Calculated properties

compound, space group, system, functional, remark, result
tetragonal ZrPd5In4, P4/mmm, -, DFT-PBEsol, -, E_f -0.6 eV/atom
AgCuIn2Se2Te2, C2, -, TASK, -, calculated max. energy gap near EF 0.672 eV; calculated energy of the lowest unoccupied state relative to the highest occupied state 0.672 eV
(11-20)-oriented rhombohedral BaCa2Mg2In2 surface, R-3m, slab thickness = 12.7 Å, DFT-HSE06, doubtful: it includes the strain energy of another functional's geometry, γ_surf 0.7 J/m^2
(11-20)-oriented hexagonal FrZnBi surface, P-6m2, slab thickness = 4.7 Å, DFT-PBEsol, -, γ_surf 0.3 J/m^2
triclinic Pd8GaTe2, P-1, -, DFT-HSE06, -, electronic density of states near the Fermi level (within about 0.4 eV) 0.298 states/eV per atom
fcc Zr, -, "Zr_{i}^{0} defect, 27-atom cell, μi = μi(pure element)", DFT-HSE06, doubtful: it includes the strain energy of another functional's geometry, formation enthalpy 4.0 eV
VSCl, C2/m, "sheet, 1 layer", PBEsol+SOC, -, E_vac − E_VBM 5.2 eV
triclinic Ba4PI5, P-1, "Se_{I} defect (site 3 of 3), 1 of 15 replaced", DFT-HSE06, -, calculated max. energy gap near EF 1.271 eV; calculated energy of the lowest unoccupied state relative to the highest occupied state 1.201 eV; net spin magnetisation per cell 1 μ_B; highest spin moment of any atom 0.705 μ_B
orthorhombic Hf3ZrMn2GaSb2, Amm2, -, PBEsol+DMFT, not the ground state, calculated Eg 0.0 eV
rhombohedral La4Ga2Al, R-3m, -, DFT-r2SCAN, -, electronic density of states near the Fermi level (within about 0.4 eV) 0.889 states/eV per atom
cubic NaRaIrH6, F-43m, -, PET-MAD-S 1.6 (machine-learned potential), -, isotropic aggregate VP 2.638 km/s; vt (polycrystal) 0.944 km/s; Debye temperature (elastic) 132.2 K
Ge6SiC, R3m, "neutral Ge vacancy (site 1 of 6), 32-atom cell", LAK, -, electronic density of states near the Fermi level (within about 0.4 eV) 0.180 states/eV per atom
rhombohedral Sn5GeN8, R-3m, -, PET-MAD-S 1.6 (machine-learned potential), -, E_f 0.1 eV/atom
Sc9ZrAl2, P4/mmm, "In substituting for Al, 1 in 4", DFT-r2SCAN, -, substitution energy E_sub -0.4 eV
trigonal MgZn3Se3Te, P3m1, -, DFT-HSE06, -, lattice parameter a 4.155 Å; length of lattice vector c 13.60 Å; mass density 4.775 g cm⁻³; avg. NN distance rNN 2.510 Å; shortest nearest-neighbor distance 2.469 Å
orthorhombic Mg4La2PdAu, Amm2, "Cu_{Au} defect, 1 of 4 replaced", AM05, doubtful: it includes the strain energy of another functional's geometry, substitution energy E_sub 1.4 eV